Simulation summary

[r2SCAN meta-GGA] AuRhSn2 in #164: shear modulus = 37 GPa, Young's modulus = 102 GPa